Computed values

- Hf2VN3 (I4/mmm, No. 139), at the lattice parameters of Hf2ZrN3: DFT-r2SCAN calculated band gap 0.00 eV
- CuAg2TeS3I (Cm, No. 8): DFT-PBE lowest optical phonon at the zone centre (negative if imaginary) 26.58 cm⁻¹
- MgHfSi2O7 (C2, No. 5): LAK hole mass (harmonic mean over directions) 2.651 m_e
- MnSe (F-43m, No. 216), ↑↓↑↓ spin stacking of (111) planes: DFT (LDA) net magnetic moment 0.00 μB per atom
- VS2, two-dimensional (2D) nanosheet, at the lattice parameters of VSe2: DFT-PBE ionization potential 5.66 eV
- Na2H2OTe (Pm, No. 6): DFT (LDA) formation energy -0.96 eV per atom
- PbSi3C2Ge2 (P3m1, No. 156), pressurized to 6 GPa: rev-vdW-DF2 (remark: doubtful: the k-mesh, or the interpolation on it, may be too coarse) density of states within about 0.2 eV of the Fermi level 0.174 states/eV per atom
- VN (P63/mmc, No. 194), -3% equibiaxial strain in (0001): PET-OMat-S (machine-learned potential) energy relative to the unstrained cell 32.38 meV/atom, mean in-plane stress, positive in tension -21.29 GPa
- ScGaAl4N6 (Cm, No. 8): PET-OMat-S (machine-learned potential) (remark: without LO-TO splitting) highest zone-center phonon frequency 730 cm⁻¹
- Sn3SiGe4 (P-43m, No. 215), -1.2% equibiaxial strain in (001): DFT-PBEsol calculated band gap 0.00 eV
- LiCr3O8 (Pnnm), -1% uniaxial strain along [001]: DFT-r2SCAN (remark: not the ground state) largest spin moment on one atom 2.300 μB, energy relative to the unstrained cell 0.667 meV/atom, uniaxial stress, positive in tension -1.833 GPa
- PbHg4S5 (Imm2, No. 44): DFT-PBE formation energy -0.17 eV per atom